Calculated properties

Within ωB97M-V/SMD//B3LYP-D4, the cleavage of the Al–N bond by HCl in water for the Al(OH)2(H2O)-NH2 cluster model of AlN (via initial addition of the incoming ligand to the metal, 1 M etchant as a preformed complex, 3 added explicit waters) (remark: this method missed its lab check; the metal has fewer neighbors than in many solids, so may react far more easily than its film; the metal may hold too few waters; ωB97M-V's barriers on metals are below measured ones) is found to have a gas-phase ΔEel part of the activation Gibbs energy at 25 °C of -0.8 kJ mol⁻¹, a continuum solvation contribution to the Gibbs energy of activation at 25 °C of 57.9 kJ mol⁻¹, a contribution of the zero-point energy change to the free energy of activation at 25 °C of -10.9 kJ mol⁻¹, a thermal enthalpy term in the activation free energy at 25 °C of 2.4 kJ mol⁻¹ and an entropy term (-TΔS) of the free energy barrier at 25 °C of -5.1 kJ mol⁻¹.